Computed values

We ran DFT (PBEsol) on tetragonal TiNiCo$_6$ [P4/mmm] (ordered, space group P4/mmm, 33% unlike pairs) and found that its energy relative to the Fm-3m order is -27.42 meV/atom. When rhombohedral C$_3$H$_{12}$GaN [R3m] is calculated with AFQMC, the cohesive energy is 3.566 eV/atom. We ran MACE-MPA-0 (machine-learned potential) on monoclinic Ca$_2$Pt$_2$GaSn$_3$ [Cm] (under 0.5 GPa) and found that its volume is 22.2 Å³ per atom. We ran r2SCAN meta-GGA on tetragonal CoNb$_6$ [I4/mmm] and found that its volume is 16.8 Å³ per atom. We ran r2SCAN+rVV10 on cubic trimanganese silicide (Mn$_3$Si) [Pm$\bar{3}$m] and found that its density of states within about 0.2 eV of the Fermi level is 0.835 states/eV per atom, its mean Fermi velocity is 1.931 10⁵ m/s, its spin polarisation near the Fermi level is -49.53 % and its largest spin moment on one atom is 2.473 μB. Experimentally, Mn3Si (Heusler type, Fm-3m) has an ordered moment of 0.2 μB (for Mn, Mn II site, approximate). We ran r2SCAN meta-GGA on tetragonal LaMn$_2$GeSi [I4mm] (ferromagnetically ordered) (remark: doubtful: it includes the strain energy of another functional's geometry) and found that its formation energy is -0.51 eV per atom. We ran HSE06 hybrid DFT on cubic cesium tetrathioarsenate (Cs$_3$AsS$_4$) [I$\bar{4}$3m] and found that its formation energy is -0.95 eV per atom. We ran DFT (PBEsol) on orthorhombic Ba$_5$SrTi$_4$O$_{14}$ [Amm2] (under 1.5 GPa) and found that its mean electron effective mass is 0.60 electron masses. We ran HSE06 hybrid DFT on Y3CuSe6 [P-1] (+1% uniaxial strain along [001]) and found that its volume is 25.3 Å³ per atom. We ran rev-vdW-DF2 on HfZr2Se3Te2S [Cm] and found that its formation energy is -1.24 eV per atom. We ran DFT (PBEsol) on tetragonal In$_4$Al$_2$Sb$_3$As$_3$ [P$\bar{4}$m2] (ε$_{biax}$ = +2.4% in the (001) plane, all other strains zero) and found that its reflectance at 589 nm is 39.77 %, its refractive index at 589 nm is 3.858, its refractive index at 193 nm is 0.768 and its extinction coefficient at 193 nm is 2.093. When rhombohedral SbGaSeTe$_2$ [R3m] (under 2 GPa) is calculated with r2SCAN+D3(BJ), the volume is 26.6 Å³ per atom.